At the r2SCAN+rVV10 level, rock-salt GaN with 18.8% Ge substitution and 6.25% compensating cation vacancies (both per cation site) (stress-free, one quasi-random Ga36Ge9N48 cell) shows a mean Bader charge of Ga of 1.76 e, a mean Bader charge of Ge of 2.13 e and a mean Bader charge of N of -1.72 e. According to LAK on r2SCAN geometries, an O atom (bonded to 2 In and 2 Zn; 2.92 Å from the defect) at an O vacancy holding one H (charge +1; as H on metal; the missing O was bonded to 2 In, 1 Ga and 1 Zn; nearest metals In at 1.8 Å, Zn at 2.2 Å, Ga at 2.2 Å, In at 2.5 Å and Zn at 3.4 Å) in amorphous 1:3:6 indium-gallium-zinc oxide (remark: such values missed their lab check; a learned potential made the glass; includes a lasting rearrangement of the glass) has a quadrupole coupling C_Q of ¹⁷O of -1.00 MHz. At the PBEsol + spin-orbit coupling + Landauer transport level, the MnP-type NiSi(010) / C11b WSi2(110) junction (listed from the bottom up, matched at 5:8 surface cells, strained by up to 2.2%, each crystal's close-packed rows turned from the last one's by 2°) (remark: the same calculation in r2SCAN missed its lab check on sharp joins of pure metals; an idealized interface; sensitive to the cell, as the crystal has few channels) shows a specific resistance of 10.5 fΩ m², a mean electron reflection probability (incident from the lower NiSi) of 88.6 %, a mean electron reflection probability (incident from the upper WSi2) of 47.4 % and a Landauer conductance per area of 0.06465 ×10¹⁵ S/m². According to HSE06 (partly with r2SCAN force constants) + T-matrix and Boltzmann transport, Sb on In's site in zinc-blende InP (space group F-43m) (neutral) (remark: the same calculation in r2SCAN missed its lab check; from a small supercell, whose images affect the defect strongly; the force constants are rough) has a threshold defect concentration (lowering the lattice thermal conductivity at 300 K by 10%) of 3e+17 cm⁻³ and a threshold defect concentration (lowering the lattice thermal conductivity at 300 K by 50%) of 1.1e+19 cm⁻³. At the RPBE//r2SCAN+rVV10 level, the ligand transfer F* + GeCl4 → Cl* + GeFCl3, which hands Cl to a top Al atom (originally bonded to 6 F) on 6-coordinate surface site on α-AlF$_{3}$(01$\bar{1}$2) (1.92 nm² cell) (remark: r2SCAN+rVV10 missed its lab check on barriers; a lower path may exist; the barrier may be largely the molecule's release from another site; the saddle may be that of another motion) shows an activation barrier (from the adsorbed state) of 0.74 eV, a transition-state energy (relative to the separated reactants) of 1.07 eV, a reverse barrier (from the adsorbed products) of 0.73 eV and an overall barrier (largest rise from any state to a later one, desorption included) of 1.07 eV. According to r2SCAN meta-GGA, Si substituting for Mo at the coincidence interface of tetragonal MoSi2(110) with Ta-terminated WC-type TaN(0001) (one antisite atom per 0.71 nm², matched at 4:9 surface cells, rotated by 0.1°, TaN strained by 2.8% and 2.5%) (remark: not checked against measurements; an idealized interface, with no sites tried inside the TaN; the host has moments that may be an artifact; the conductor would break within itself first) has a free-surface segregation energy from a substitutional site in bulk MoSi2 (negative if bound) (antisite atom on the TaN fracture surface) of -5.32 eV. According to r2SCAN meta-GGA, the Al vacancy on Li-terminated L12 Al3Li(100) (top atoms shifted to the lowest form found in the cut's own cell) (remark: this method missed its lab check on pure metals' adatoms; this form of the face wouldn't be stable in equilibrium) has a migration barrier of 0.68 eV. At the HISS level, Cl on O's site in amorphous In-Zn oxide (In:Zn = 1:5) (at an O site originally bonded to Zn at 1.94 Å, Zn at 1.94 Å, Zn at 2.03 Å, Zn at 2.14 Å) (remark: a learned potential made the glass; not checked against measurements; one site in one model) shows a reaction energy of filling the O vacancy (negative if favourable) (from ½Cl2, charge 0 when empty and +1 when filled, Fermi level at the conduction band minimum) of -2.64 eV and a reaction energy of filling the O vacancy (negative if favourable) (from ½Cl2, charge +2 when empty and +1 when filled, Fermi level at the conduction band minimum) of -2.24 eV. At the r2SCAN meta-GGA level, the complex formed by hydrogen at an interstitial site and hydrogen at an interstitial site in quartz (silica) (space group P3$_{2}$21) (charge 0) shows a Bader charge of O (mean over 2 atoms 4.6 Å from the defect's centre) of -1.62 e and a Bader charge of Si (mean over 2 atoms 5.8 Å from the defect's centre) of 3.23 e. At the PBEsol ΔSCF on r2SCAN+rVV10 geometries level, a surface O atom (bonded to Hf, and to Mo of the adsorbate; accepting an H bond from O; 0.1 Å above the adsorbate-free surface's top heavy atom) beside the adsorbed product of the step O-MoO2Cl* + H2O → O-MoO2(OH)* + HCl (earlier: MoO2Cl2 binds at O-H and loses Cl as HCl) on hydroxylated ($\bar{1}$11) surface of monoclinic HfO$_{2}$ with 2.3 terminal and 2.3 bridging OH groups per nm² (coverage 0.76 per nm²) (remark: its lab check passed, but had no case like this; the product may have lower forms) shows a core-level O 1s binding energy (from the vacuum level of the adsorbate-free surface, calibrated to one measured line) of 536.32 eV and a core-level O 1s binding-energy shift (relative to the substrate's own line) of 0.97 eV. At the r2SCAN+rVV10 level, the reaction Ge-S + HF → Ge-F + H-S of one molecule with one Ge-S bond in a-GeS$_{2}$ (at one 2.25 Å bond picked for a low transition state, with the attacked Ge bonded to 4 S, and the leaving S to 2 Ge at an angle of 104° to the bond, with the molecule beside it, before it reacts) (remark: a learned potential made the glass; other bonds change too) shows a Bader charge of the attacked Ge of 1.35 e, a Bader charge of the leaving S of -0.69 e, a Bader charge of the molecule's F of -0.80 e and a Bader charge of the transferred H of 0.73 e. According to rev-vdW-DF2 on r2SCAN+rVV10 geometries, one Cu atom on free-standing pristine monolayer 1T-ZrS2 (remark: the same calculation in r2SCAN+rVV10 missed its lab check) has a binding energy (at its deepest site, against the free atom, positive if bound) of 2.86 eV. At the HISS level, interstitially incorporated H close to where the SiO$_{2}$ film meets the Si(001) substrate in model 2 (0.1 Å into the Si from interface 2, bonded to 2 Si at charge +1, bonded to 1 Si at charge -1) (remark: one site in one model; one charge is only metastable; its depth differs with its charge; the same calculation in HSE06 missed its lab check) shows a transition level above valence band of Si (0/-1) of 1.45 eV. At the PBE0-D3(BJ) level, the gas-phase reaction SiMe3(NHSiMe3) → SiMe3 + NHSiMe3 (remark: not checked against measurements) shows a bond dissociation enthalpy at 298 K of 461.9 kJ/mol and a reaction entropy at 298 K and 1 bar of 199 J/(mol K). At the transition-state theory on r2SCAN+rVV10 level, the reaction Mo(NtBu)2(NMe2)2 → Mo(NtBu)(NMe2)2* + NtBu* (Mo(NtBu)2(NMe2)2 = bis(tert-butylimido)bis(dimethylamido)molybdenum) at a full inhibitor layer of acetylacetone (enol) (bound by Hacac → C5H7O2* + ½ H2; 2.7 per nm²) on bare W(110) surface (1.48 nm² cell, gas at 10 Pa) (remark: not checked against measurements; from a constrained structure, not a true saddle; the final products' energy is unknown; with estimated vibrations) shows a log10 of the net rate per site in s⁻¹, ignoring competing reactions (150 °C) of -98.0, a log10 of the net rate per site in s⁻¹, ignoring competing reactions (250 °C) of -80.6 and a log10 of the net rate per site in s⁻¹, ignoring competing reactions (350 °C) of -68.7. At the r2SCAN on HSE06 geometries level, a carbon dopant on an oxygen site in monoclinic ordered Hf$_{0.5}$Zr$_{0.5}$O$_{2}$ (space group Pc) (polar orthorhombic phase, Hf and Zr in alternate (001) planes, charge +1, spin 1/2, on the O site with 2 Hf and 2 Zr at a mean 2.19 Å, about C1 symmetry, nucleus: O with 1 C at 1.43 Å, 2 Zr at 2.14 to 2.17 Å and 2 Hf at 2.72 to 2.75 Å, 1.43 Å from the atom with the most spin) (remark: this charge is never the stable one; in a test radical the isotropic part was over 25% off the all-electron value) shows an isotropic ¹⁷O hyperfine coupling a of -22.9 MHz and an axial ¹⁷O hyperfine coupling b (A∥ = a + 2b) of -18.0 MHz. At the r2SCAN+rVV10 level, t-phase ZrO$_{2}$ (space group P42/nmc) with 6.25 cation% La and 6.25 cation% Nb (clamped to the polar phase's (001) plane at -2% biaxial strain, in its own lowest orientation, one quasi-random Zr28La2Nb2O64 cell) shows an effective coordination number of O of 3.2 and a mean bond length of O of 2.140 Å. According to PBE0-D3(BJ), the gas-phase reaction BiH2(NEt2) → BiH2(NHEt) + C2H4 has a magnitude of the transition state's imaginary frequency of 1302 cm-1, a C-H distance in the transition state (breaking bond) of 1.640 Å, a N-C distance in the transition state (breaking bond) of 1.533 Å and a N-H distance in the transition state (forming bond) of 1.175 Å. At the r2SCAN meta-GGA level, C at the asymmetric 33.6° grain boundary (-2 -13 5)/(-3 -3 2) (Σ33) in bcc Mo (lowest arrangement found, 2.86 solute atoms per nm²) (remark: not checked against measurements; a lower structure may exist) shows a segregation energy from its most stable site in bulk Mo (negative if bound) (mean per solute atom) of -2.34 eV. At the transition-state theory on RPBE//r2SCAN+rVV10 level, the etch step HBr(g) → Br (on 3 Ag) + H (on 3 Ag) (HBr breaking its H-Br bond) on bare Ag(111) surface (1.15 nm² cell) (remark: not checked against measurements) shows a log10 of the rate of crossing the barrier in s⁻¹ (from the gas at 1 Torr, per free site, 25 °C) of -4.1, a log10 of the rate of crossing the barrier in s⁻¹ (from the gas at 1 Torr, per free site, 250 °C) of -0.7 and a log10 of the rate of crossing the barrier in s⁻¹ (from the gas at 1 Torr, per free site, 600 °C) of 1.2. At the DFT (PBEsol) level, rutile-phase TiO$_{2}$ with 1 substitutional Sn on the Ti sublattice per 8-formula-unit supercell ((110) film at 0% biaxial strain, space group C2/m, the ideal rutile cell's axes a ≤ b) (remark: the same calculation in PBEsol on the r2SCAN+rVV10 structure missed its lab check) shows an optical permittivity along a of 6.68, an optical permittivity along b of 6.68 and an optical permittivity along c of 8.01. At the harmonic transition-state theory on r2SCAN+rVV10//rev-vdW-DF2 level, the dissociation of adsorbed Al(CH$_{3}$)F into adsorbed AlF and CH$_{3}$ on the Al-terminated Al$_{3}$Ti(110) surface (remark: the same calculation in rev-vdW-DF2 missed its lab check on barriers) shows a log10 of the forward rate constant in s⁻¹ (200 °C) of 6.0, a log10 of the forward rate constant in s⁻¹ (300 °C) of 7.5, a log10 of the forward rate constant in s⁻¹ (400 °C) of 8.3 and a log10 of the backward rate constant in s⁻¹ (300 °C, per site at unit coverages) of 13.1. According to r2SCAN+rVV10, La–Gd co-doped polar o-phase HfO$_{2}$ (Pca2_1) with La on 6.25% and Gd on 6.25% of cation sites, compensated by vacancies on 3.12% of O sites (stress-free, one quasi-random Hf28La2Gd2O62 cell, single domain, axis 1 the long one and 3 along the polarization as counted from fluorite) (remark: not checked against measurements) has an elastic constant C44 of 67 GPa, an elastic constant C55 of 69 GPa and an elastic constant C66 of 90 GPa. According to r2SCAN meta-GGA, interstitial N in zinc-blende AlAs (space group F-43m) has a Bader charge of the N atom (defect charge +1) of -1.98 e, a Bader charge of the N atom (defect charge 0) of -2.01 e, a Bader charge of the N atom (defect charge -1) of -1.98 e and a Bader charge of the N atom (defect charge -3) of -2.45 e. According to DFT (PBEsol), wurtzite GaN alloyed with Sc at 50% of the cation sites ((0001) film at 0% biaxial strain, one quasi-random Ga24Sc24N48 cell, uniform polarization reversal through the layered hexagonal structure) (remark: the same calculation in r2SCAN+rVV10 missed its lab check; real films switch at far lower fields) has an intrinsic coercive field from the path's steepest slope (forward) of 14.3 MV/cm and an intrinsic coercive field from the path's steepest slope (backward) of 14.1 MV/cm. At the LAK on r2SCAN geometries level, an O atom (bonded to 3 In; 3.09 Å from the defect) at interstitial H (charge -1; as H on metal; nearest metals In at 1.8 Å, Ga at 2.3 Å, Ga at 2.7 Å, Zn at 2.8 Å and Zn at 3.0 Å) in amorphous 4:2:3 indium-gallium-zinc oxide (remark: such values missed their lab check; a learned potential made the glass; usually not the lowest form at this charge) shows a quadrupole coupling C_Q of ¹⁷O of 4.80 MHz. According to rev-vdW-DF2//r2SCAN+rVV10, the reaction MoCl5 → MoCl4* + Cl* at a full inhibitor layer of aniline (bound by aniline + OH* → C6H6N* + H2O; 3.9 per nm²), less one molecule per cell, on amorphous Ta$_{2}$O$_{5}$ film surface with an areal OH density of 4.7/nm² (1.27 nm² cell) (remark: not checked against measurements; a product has no bond to the surface, and might desorb; one patch of a glass that a learned potential made; the slab has a lower form) has a reaction energy (from the separated reactants to the adsorbed products) of -0.72 eV. At the r2SCAN+rVV10//rev-vdW-DF2 level, the reaction RuO(CH2CHCH2)* → Ru(CH2CHCH2)* + O* on Ru(0001) (remark: the same calculation in rev-vdW-DF2 missed its lab check) shows an activation barrier from the adsorbed reactant of 0.43 eV. At the PBE0-D3(BJ)/SMD//B3LYP-D4 level, the aqueous cleavage of the Si-C bond of Si(OH)3-CH3 (a cluster model of a low-k organosilicate) by OH⁻ with N(CH3)4⁺ (3 further explicit waters, etchant at 1 mol/L, its parts already together, associative path) (remark: this method missed its lab check) shows a Gibbs energy of the reactant complex relative to the separated reactants (25 °C) of -10.3 kJ/mol, a Gibbs energy of the first transition state relative to the separated reactants (Si-O forms, 25 °C) of 52.7 kJ/mol, a Gibbs energy of the intermediate relative to the separated reactants (adduct, 25 °C) of 33.0 kJ/mol, a Gibbs energy of the second transition state relative to the separated reactants (Si-C breaks and H transfer, 25 °C) of 120.8 kJ/mol and a Gibbs energy of the product complex relative to the separated reactants (25 °C) of -94.2 kJ/mol. According to ωB97M-V//ωB97X-D3(BJ), the splitting of Ru(CO)$_{2}$(PF$_{3}$)⁺ in vacuum into neutral Ru(CO)(PF$_{3}$) and the CO cation (remark: not checked against measurements; a ground state's spin is unsure) has a dissociation energy at 0 K of 8.66 eV. At the RPBE level, rhombohedral LiNbO$_{3}$ (lithium niobate) (space group R3c) (LiNbO3-type structure, in compression along [10-10], other stresses relaxed) (remark: past the first instability in r2SCAN) shows a true compressive stress (at 17% compressive strain) of 36.2 GPa and a true compressive stress (at 17.5% compressive strain) of 37.0 GPa. At the transition-state theory on HSE06-D3(BJ)//r2SCAN+rVV10 (no better than guessing on published processes) level, the initial uptake of MoCl5 after the inhibitor butanethiol (100 Pa; a full layer wherever it stays) on wurtzite CoO(0001) with 5.7 bridging OH per nm² (a model of cobalt's native oxide) versus amorphous SiO2 with 4.1 OH per nm² (precursor at 10 Pa) (remark: r2SCAN+rVV10 missed its lab check on sticking probabilities; first steps on ideal surfaces, not a film's selectivity; one patch of a glass that a learned potential made; the limits are for a further step that takes 1 s or no time; the slab has a lower form; this approach missed its lab check on selectivity; uptake on SiO2 may be too low; uptake on oxidised Co is rough) shows a lower limit of log10 of the uptake rate on oxidised Co over that on SiO2 (250 °C) of -22.8, a lower limit of log10 of the uptake rate on oxidised Co over that on SiO2 (400 °C) of -17.7, a lower limit of log10 of the uptake rate on oxidised Co over that on SiO2 (550 °C) of -14.5, a upper limit of log10 of the uptake rate on oxidised Co over that on SiO2 (250 °C) of -18.9, a upper limit of log10 of the uptake rate on oxidised Co over that on SiO2 (400 °C) of -14.8 and a upper limit of log10 of the uptake rate on oxidised Co over that on SiO2 (550 °C) of -12.1.